Calculated properties

[r2SCAN meta-GGA] Cu impurity at the Sigma 3 (111) symmetric tilt boundary about [1-10] in bcc Ta, one solute atom per 0.76 nm² (remark: not checked against measurements; the host has moments that may be an artifact): free-surface segregation energy from a substitutional site in bulk Ta (negative if bound) (solute left where the cleavage finds it) = -1.03 eV